{"compound": "indium zinc oxide (amorphous, 1 In per 2 Zn)", "system": "O atom (bonded to 1 In and 3 Zn; 3.32 Å from the defect) at interstitial H (charge -1; as a hydroxyl; nearest metals In at 2.6 Å, Zn at 2.7 Å, In at 2.8 Å, Zn at 2.8 Å and Zn at 2.9 Å)", "method": "r2SCAN", "remark": "not checked against measurements; a learned potential made the glass; metals trap two of the electrons, and in HSE06 such forms are almost never as stable as charge +1; includes a lasting rearrangement of the glass; without the cell's charged background, about 0.2 eV higher per unit of positive charge; with the core hole its sign may differ", "initial-state O 1s core-level binding energy shift relative to the O average in the defect-free film [eV]": 0.43, "O 1s binding energy shift in the initial-state approximation, relative to the same atom without the defect [eV]": 0.01}
{"compound": "clean RuAl(110)", "system": "C atom (bonded to O and Co, and to 2 Ru and Al of the surface; one of 2 alike) of intact adsorbed CoCp(CO)2, coverage 1.00 per nm²", "method": "RPBE ΔSCF on r2SCAN+rVV10 geometries", "remark": "its lab check passed, but had no case like this", "binding energy E_b of the carbon 1s level with respect to the Fermi energy after calibration to one experimental line [eV]": 285.36}
{"compound": "the gas-phase reaction TiCp2Cl2 + H2O → TiCpCl2(OH) + CpH", "method": "ωB97M(2)//PBE0-D3(BJ)", "remark": "not checked against measurements", "298 K reaction enthalpy [kJ mol⁻¹]": 18.4}
{"compound": "SiH3CH3(ads) → CH3(ads) + SiH3(ads) on mixed-terminated (Ni/Si) NiSi(111)", "method": "harmonic transition-state theory on optB88-vdW//rev-vdW-DF2", "remark": "the same calculation in rev-vdW-DF2 missed its lab check on barriers", "lg(k_fwd/s⁻¹) at 200 °C": -3.3, "lg(k_fwd/s⁻¹) at 300 °C": -0.7, "lg(k_fwd/s⁻¹) at 400 °C": 1.1, "base-10 logarithm of the per-site reverse rate constant in s⁻¹ at 300 °C and unit coverages": -10.6, "log10 of the reactive sticking probability at 300 °C": -12.0}
{"compound": "bare Cu(111)", "system": "inhibitor layer of phenol (bound by phenol → C6H5O* + ½ H2), 1.48 nm² cell, 0.7 molecules per nm²", "method": "r2SCAN+rVV10", "average O-Cu bond length to the surface [Å]": 1.99, "average C-Cu bond length to the surface [Å]": 2.24, "mean net Bader charge of the largest adsorbed fragment per molecule [e]": -0.59, "shift in the slab cell's dipole moment on inhibitor coverage, relative to the uninhibited surface (positive end towards vacuum counted as positive) [e Å]": 0.37}
{"compound": "free-standing Hf0.5Zr0.5O2 slab (parent phase: monoclinic P21/c, orientation: (010), cation layers: 6)", "system": "Hf and Zr in alternate planes, 2×1 cell, bare", "method": "one-shot HSE06 on r2SCAN+rVV10 orbitals and geometries", "remark": "not checked against measurements", "specific surface energy (mean of both faces) [J m⁻²]": 1.36, "ΔE_tot w.r.t. the bulk P21/c phase [meV per cation]": 374.5}
{"compound": "the gas-phase reaction Be(OH)2 → Be(OH) + OH", "method": "a collision-limit estimate on PBE0-D3(BJ)", "remark": "not checked against measurements", "common logarithm of an upper bound on the high-pressure-limit rate constant in s⁻¹ at 200 °C": -43.7, "common logarithm of an upper bound on the high-pressure-limit rate constant in s⁻¹ at 300 °C": -33.0, "common logarithm of an upper bound on the high-pressure-limit rate constant in s⁻¹ at 400 °C": -25.6}
{"compound": "TS of the silylation SnCl2(g) + SiH4(g) → Sn(SiH3)Cl(g) + HCl(g)", "system": "singlet path", "method": "ωB97X-D3(BJ)", "breaking Sn–Cl bond length [Å]": 2.69, "Sn-Cl Mayer bond order (breaking bond)": 0.49, "breaking H–Si bond length [Å]": 1.95, "H-Si Mayer bond order (breaking bond)": 0.27, "incipient Sn–Si bond distance [Å]": 2.75, "BO_Mayer(Sn–Si) of the forming bond": 0.65}
{"compound": "amorphous mixed oxide of indium, gallium and zinc in the atomic proportions 1:3:6", "system": "O atom (bonded to 2 Ga and 2 Zn; 2.51 Å from the defect) at an O vacancy (charge +2; the missing O was bonded to 1 Ga and 2 Zn; nearest metals Zn at 1.9 Å, Ga at 2.4 Å, Zn at 2.5 Å, Ga at 2.8 Å and Zn at 3.6 Å)", "method": "HSE06 on r2SCAN geometries", "remark": "such values missed their lab check; a learned potential made the glass", "¹⁷O quadrupole coupling constant (C_Q) [MHz]": 2.45}
{"compound": "isolated GaN(10-10) slab of 6 cation planes built from the P6_3mc wurtzite phase", "system": "2×1 cell, with 3 HF taken up on each face per 33 Å² cell", "method": "LDA on r2SCAN+rVV10 geometries", "remark": "not checked against measurements; some molecules are loosely bound and turn easily; sensitive to the arrangement of H", "abs. face-to-face vacuum-level offset [eV]": 0.00}
{"compound": "removal of one neutral oxygen atom from SbOBr⁺ in vacuum to leave SbBr⁺", "method": "ωB97M-V//ωB97X-D3(BJ)", "remark": "not checked against measurements", "ΔE of dissociation at 0 K [eV]": 2.78}
{"compound": "ZrO2 in the polar orthorhombic (Pca2₁) phase with anion-site N (3.12%) and compensating vacancies on 1.56% of the O sites", "system": "stress-free, Zr32O61N2 cell", "method": "r2SCAN+rVV10", "cell volume divided by the number of cation sites [Å³]": 34.02, "avg. polar displacement of anions vs. ideal fluorite lattice sites [Å]": 0.273}
{"compound": "the asymmetric 48.2° grain boundary (5 -7 1)/(-1 -1 1) (Σ15) in fluorite CoSi2", "method": "PBEsol + Landauer transport", "remark": "the same calculation in r2SCAN missed its lab check on pure metals' clean boundaries", "areal resistance [fΩ m²]": 1.98, "electron reflection coefficient R (mean), (5 -7 1) side incidence [%]": 61.2, "electron reflection coefficient R (mean), (-1 -1 1) side incidence [%]": 62.6, "area-normalized Landauer conductance [×10¹⁵ S/m²]": 0.3128}
{"compound": "amorphous mixed oxide of indium, gallium and zinc in the atomic proportions 1:3:2", "system": "O atom (bonded to 1 In and 2 Ga; 2.41 Å from the defect) at an O vacancy holding one H (charge +1; as H on metal; the missing O was bonded to 1 In, 1 Ga and 1 Zn; nearest metals Zn at 1.7 Å, Ga at 2.0 Å, In at 2.6 Å, Ga at 3.1 Å and Ga at 3.2 Å)", "method": "r2SCAN", "remark": "such values missed their lab check; a learned potential made the glass", "¹⁷O quadrupole coupling constant (C_Q) [MHz]": 5.20, "asymmetry η_Q of the quadrupole coupling tensor": 0.64}
{"compound": "clean W(110)", "system": "reaction [C2H6N]* + HfCp2Me2 → Me* + [C2H6N]Hf(C5H5)2Me (HfCp2Me2 = bis(cyclopentadienyl)dimethylhafnium) at a full inhibitor layer of bis(dimethylamino)dimethylsilane (bound by SiMe2(NMe2)2 → SiC4H12N* + C2H6N*; 1.3 per nm²), 1.48 nm² cell", "method": "r2SCAN+rVV10", "d_TS(Hf–N), reacting atoms [Å]": 2.94, "d_TS(Hf–C), reacting atoms [Å]": 4.47, "d_TS(C–W), reacting atoms [Å]": 3.25, "d_TS(N–W), reacting atoms [Å]": 2.45}
{"compound": "α-cristobalite SiO2(101) with 4.9 single silanols per nm²", "system": "etch step (*O)3Si(OH) + H2O(g) → (*O)2Si(OH)2 + *OH (H2O breaking the Si-O back bond, with a neighbouring group of the surface as the proton's relay), 1.63 nm² cell", "method": "transition-state theory on HSE06-D3(BJ)//r2SCAN+rVV10", "remark": "r2SCAN+rVV10 missed its lab check on barriers; a higher saddle may lie on the way; a lower path may exist", "decadic logarithm of the barrier-crossing frequency per vacant site in s⁻¹ from the gas at 1 Torr and 250 °C": -15.4, "decadic logarithm of the barrier-crossing frequency per vacant site in s⁻¹ from the gas at 1 Torr and 600 °C": -8.8, "log10 k (k in s⁻¹, reaction from the adsorbed state, 25 °C)": -28.0, "log10 k (k in s⁻¹, reaction from the adsorbed state, 250 °C)": -10.9, "log10 k (k in s⁻¹, reaction from the adsorbed state, 600 °C)": -1.9}
{"compound": "Pd5GaAs (palladium gallium arsenide)", "space_group": "P4/mmm, #123", "system": "r2SCAN structure", "method": "PBEsol + Boltzmann transport with a constant relaxation time", "remark": "the same calculation in r2SCAN missed its lab check on Hall coefficients for a constant mean free path", "low-field ordinary Hall constant at 295 K for a field applied along the a direction (positive if hole-like) [×10⁻¹⁰ m³/C]": 4.79, "initial slope dρ_H/dB of the ordinary Hall resistivity at 295 K for B ∥ c (negative if electron-like) [×10⁻¹⁰ m³/C]": 0.028, "orientationally averaged weak-field ordinary Hall coefficient at 295 K [×10⁻¹⁰ m³/C]": 3.20}
{"compound": "hydrogenated silicon nitride glass (SiN:H, H atomic fraction 20%) represented by Si44N62H26", "system": "one HF molecule, at one cell's bottleneck, in a ring of 8 Si and 8 N atoms, centred 1.42 Å from the nearest atom of the undisturbed glass, closest contact H to N 1.31 Å", "method": "transition-state theory on r2SCAN+rVV10", "remark": "not checked against measurements; the glass is a bond-switching model; for the intact gas, which may also react with the glass; one of the path's saddles is unconfirmed, so the barrier may be too low; uncertain by an order of magnitude or more; a real film may be far more permeable", "log10 of that cell's dilute-gas permeability in mol/(m s Pa) at 200 °C": -17.6, "log10 of that cell's dilute-gas permeability in mol/(m s Pa) at 400 °C": -17.0}
{"compound": "the second transition state in the aqueous cleavage of the Si-O bond of Si(OH)3-OH by HF2⁻", "system": "1 further explicit water, etchant at 1 mol/L, associative path; at this point: Si-O breaks and H transfer", "method": "ωB97M-V/SMD//B3LYP-D4", "bond order (Wiberg) of the Si–O linkage to the departing fragment": 0.43, "IAO atomic charge at the Si centre [e]": 1.92, "leaving O atom charge (IAO) [e]": -0.79}
{"compound": "amorphous mixed oxide of indium, gallium and zinc in the atomic proportions 4:1:1", "system": "In atom (bonded to 5 O; 3.67 Å from the defect) at an O vacancy holding two H (charge +2; as one H on metal and a hydroxyl; the missing O was bonded to 4 In; nearest metals In at 2.1 Å, In at 2.2 Å, In at 2.3 Å, In at 2.7 Å and In at 3.6 Å)", "method": "HSE06 on r2SCAN geometries", "remark": "such values missed their lab check, which had only other elements; a learned potential made the glass; includes a lasting rearrangement of the glass", "quadrupole coupling constant C_Q of ¹¹⁵In [MHz]": -196}
{"compound": "gas-phase reaction CH3CH(CH3)NCHCH3 → CH3CHCH2 + CH3CHNH", "method": "PBE0-D3(BJ)", "modulus of the imaginary harmonic frequency of the transition structure [1/cm]": 942, "d(C–H) at the transition state for the bond being cleaved [Å]": 1.794, "d(C–N) at the transition state for the bond being cleaved [Å]": 1.504, "forming N-H bond distance at the TS [Å]": 1.119}
{"compound": "a regular C-C bond with added 2 F near the interface of SiO2 on the polar faces of 4H-SiC (model 4)", "system": "1.1 Å into the 4H-SiC from interface 1, the Si face, (0001), of 4H-SiC against SiO2", "method": "HSE06", "remark": "one site in one model; the defect moves or rebonds away from this site; not checked against measurements", "energy required to remove 2 F as free atoms, with the charge staying at +2 [eV]": 4.76, "energy required to remove 2 F as free atoms, with the charge staying at 0 [eV]": 4.60, "binding energy (positive if bound) relative to 2 free F atoms (Fermi level at the VBM of 4H-SiC) [eV]": 4.76, "binding energy (positive if bound) relative to 2 free F atoms (Fermi level at mid-gap of 4H-SiC) [eV]": 4.60}
{"compound": "indium gallium oxide (amorphous, 3 In per 1 Ga)", "system": "O atom (bonded to 3 In; 3.97 Å from the defect) at an O vacancy (charge +2; the missing O was bonded to 4 In and 1 Ga; nearest metals Ga at 2.2 Å, In at 2.2 Å, In at 2.4 Å, In at 2.5 Å and In at 2.6 Å)", "method": "r2SCAN", "remark": "such values missed their lab check; a learned potential made the glass; includes a lasting rearrangement of the glass", "¹⁷O quadrupole coupling constant (C_Q) [MHz]": 5.60, "asymmetry η_Q of the quadrupole coupling tensor": 0.20}
{"compound": "BAs", "space_group": "F-43m", "system": "Cd on B's site at the coherent twin boundary on (111), a rotation twin, charge -1, relative to its site in the bulk on the polar fault's lower-energy side", "method": "r2SCAN (VASP)", "remark": "not checked against measurements; uncertain by about 0.005 eV from the potential step across the fault", "site energy E_site in hexagonal (ABA) stacking at a distance of 1.1 Å from the central plane of the fault in the anion-face direction [eV]": -0.160, "site energy at 1.7 Å from the fault center toward the cation face (cubic stacking) [eV]": -0.145, "site energy E_site in cubic (ABC) stacking at a distance of 3.8 Å from the central plane of the fault in the anion-face direction [eV]": 0.080, "site energy at 4.5 Å from the fault center toward the cation face (cubic stacking) [eV]": 0.014, "site energy E_site in cubic (ABC) stacking at a distance of 6.6 Å from the central plane of the fault in the anion-face direction [eV]": 0.028}
{"compound": "amorphous mixed oxide of indium, gallium and zinc in the atomic proportions 1:1:4", "system": "O atom (bonded to 4 Zn at 1.96 to 2.05 Å), defect-free, quenched sample 3", "method": "r2SCAN", "remark": "such values missed their lab check; a learned potential made the glass", "¹⁷O quadrupole coupling constant (C_Q) [MHz]": 4.09, "asymmetry η_Q of the quadrupole coupling tensor": 0.60}
{"compound": "Ge", "system": "Os_Ge defect, net spin 0 μB at charge 0 and 1 μB at charge -1", "method": "HISS", "remark": "such values missed their lab check", "FWHM at 0 K of the luminescence from hole capture by a centre of charge -1 [eV]": 0.09}
{"compound": "bilayer of α-In2Se3-type In2S3 (fourfold side down) on α-In2Se3-type In2S3 (fourfold side up) sliding from AcBbA BaAcB to AcBbA CbBaC stacking", "system": "sites lettered from the bottom, anions in capitals", "method": "optB86b-vdW", "remark": "not checked against measurements; a layer's own planes slip at some shifts, so it may keep its form only by symmetry", "lattice constant (fixed at the monolayer value) [Å]": 3.882}
{"compound": "gamma-TiH", "space_group": "P4_2/mmc, #131", "method": "rev-vdW-DF2", "remark": "not checked against measurements", "enthalpy of formation [eV atom⁻¹]": -0.39}
{"compound": "Zn-doped (10-12)[1-210] symmetric tilt grain boundary in hcp Ru", "system": "substituting for Ru, 5.84 solute atoms per nm²", "method": "r2SCAN + Landauer transport", "remark": "this method missed its lab check on pure metals' clean boundaries; may not be converged", "solute contribution to the specific grain boundary resistance [fΩ m²]": 0.175, "areal resistance [fΩ m²]": 0.719, "R̄ [%]": 55.6, "area-normalized Landauer conductance [×10¹⁵ S/m²]": 0.7735}
{"compound": "aqueous [Fe(H3SiO4)(H2O)5]²⁺", "system": "octahedral, sextet, ligand bound by 1 O, protonated at O ×3; ligand, in any protonation state: silicate", "method": "B3LYP-D4/C-PCM with no outer waters", "Fe–ligand bond length (O donor) [Å]": 1.843, "shortest Fe–O(water) distance [Å]": 2.076, "max. iron–water bond length r(Fe–O_w) [Å]": 2.107}
{"compound": "5-layer stack of MoS2 in AbA BcB CaC AcA BaB stacking", "system": "sites lettered from the bottom, anions in capitals", "method": "HSE06-D3(BJ) on r2SCAN+rVV10 geometries", "remark": "not checked against measurements", "ΔV (top vacuum − bottom vacuum) [mV]": -51.8, "2D polarization P_z (+z upward, normal to the layers) [pC/m]": -0.459}
{"compound": "Si(100) slab with H surface coverage of 3.4 atoms per square nanometre, built from the bare p(2×2) surface with buckled dimers", "system": "1.18 nm² cell", "method": "HSE06//r2SCAN+rVV10", "remark": "r2SCAN+rVV10 missed its lab check on level shifts", "energy of the slab's highest occupied electronic state, with the vacuum level at zero [eV]": -5.33, "lowest unoccupied state of the slab, referenced to the vacuum level [eV]": -4.24}